Calculated properties

PBEsol at r2SCAN's lattice predicts that substitutional indium next to substitutional boron in Si-I (charge 0, C3v symmetry, local vibrational mode: the only one, 2-fold degenerate) (remark: the structure may be metastable in r2SCAN; the ground state's spin is unsure) has a harmonic wavenumber for a supercell of 64 lattice sites with single-k-point sampling of 673 cm⁻¹.